Calculations on ordered Ba<sub>3</sub>BiSb<sub>0.5</sub>P<sub>0.5</sub> (P2<sub>1</sub>/c) with r2SCAN+rVV10 yield a nearest neighbours (Ba–P) of 3.15 Å, a nearest neighbours (Ba–Sb) of 3.37 Å and a nearest neighbours (Ba–Bi) of 3.51 Å.
Calculations on Ba<sub>3</sub>Cu<sub>4</sub>Zn<sub>2</sub> (C2/m) with r²SCAN yield an absorption of a small sphere in water (400 to 700 nm) of 29 μm²/μm³ and an absorption of a small sphere in water (700 to 1350 nm) of 5.6 μm²/μm³.
With r²SCAN, we obtain for BaSn3 (P63/mmc) a resistivity times mean free path along worst axis of 52.5 ×10⁻¹⁶ Ω m².
Calculations on cubic inverse perovskite Ca<sub>3</sub>GeO with r2SCAN shifted to the HSE06 gap yield a refractive index at long wavelengths of 3.75, an electronic permittivity of 14.1, a refractive index at 589 nm of 3.28, an onset of direct absorption at 1 per μm of 0.48 eV, a computed onset above band gap of 0.00 eV and an onset of direct absorption at 10 per μm of 1.20 eV.
Calculations on CsTlPuTe3 (P21/m) with r2SCAN+rVV10 yield a mean Bader charge (Cs) of 0.78 e, a mean Bader charge (Tl) of 0.27 e, a mean Bader charge (Pu) of 1.60 e and a mean Bader charge (Te) of -0.88 e.
Calculations on InMg (Pmma) with r²SCAN yield a colour CIELAB (L*) of 92, a colour CIELAB (a*) of -1, a colour CIELAB (b*) of -4 and a colour CIELAB (C*) of 4.
With r2SCAN+rVV10, we obtain for Br<sub>8</sub>HgLi<sub>3</sub>Na<sub>3</sub> (R-3m) a distance to the next valence band of 0.00 eV.
With r²SCAN, we obtain for Gd<sub>2</sub>InO<sub>7</sub>Sb (Imma) an electrons per atom (filled shells, Gd 5d) of 1.1, a band centre from the valence band top (filled shells, Gd 5d) of -2.82 eV, an electrons per atom (filled shells, Gd 4f) of 7.1, a band centre from the valence band top (filled shells, Gd 4f) of -2.84 eV, an electrons per atom (filled shells, In 5s) of 0.5 and a band centre from the valence band top (filled shells, In 5s) of -4.81 eV.
Calculations on LaNi<sub>2</sub>P<sub>2</sub>Y (P-3m1) with r²SCAN yield an energy of formation of -1.3 eV per atom.
With r²SCAN, we obtain for CLi<sub>2</sub>N<sub>2</sub> (I4/mmm) an electron density of states mass of 0.91 m_e, an effective density of conduction states at 300 K of 2.2e+19 per cm³, a distance to the next conduction band of 1.72 eV, a hole mass of 1.3 m_e, a hole density of states mass of 2.8 m_e and an effective density of valence states at 300 K of 1.2e+20 per cm³.
Calculations on beta-O<sub>2</sub>Pt (Pnnm) with r²SCAN yield an elastic constant (C11) of 308 GPa, an elastic constant (C12) of 217 GPa, an elastic constant (C13) of 162 GPa, an elastic constant (C22) of 284 GPa, an elastic constant (C23) of 159 GPa and an elastic constant (C33) of 489 GPa.
Calculations on CsAuF4 (Immm) with HSE06 yield a computed band gap of 4.5 eV.